Formula, System, Method, Remark, Core-level C 1s binding-energy shift (relative to C bonded to 3 H and N in gaseous Hf(NEtMe)4) [eV], Initial-state part of the C 1s shift (relative to C bonded to 3 H and N in gaseous Hf(NEtMe)4) [eV], Final-state (screening) part of the C 1s shift (relative to C bonded to 3 H and N in gaseous Hf(NEtMe)4) [eV]
amorphous SiO2 with 4.1 OH per nm², "C atom (in C12H33HfN4; bonded to 3 H and N; C-N 1.48 Å) of reacted Hf(NEtMe)4 (turned into C12H33HfN4 (with H from the slab, on O)), coverage 0.69 per nm²", r2SCAN ΔSCF on r2SCAN+rVV10 geometries, "not checked against measurements; one small patch, and a learned potential made the glass; the surface is metastable, as it has a lower form; other products may be lower", -0.08, 0.54, -0.62